Simulation summary

| Crystal | Theory | Remark | Binding energy of the free neutral atom to the sheet (positive if bound) [eV] |
|---|---|---|---|
| gold adatom on a free-standing trigonal-prismatic (2H) MoSe₂ monolayer | rev-vdW-DF2 | not checked against measurements | 0.94 |
| sodium adatom on a free-standing trigonal-prismatic (2H) WS₂ monolayer | r²SCAN+rVV10 | depends on the cell's size; not checked against measurements | 1.18 |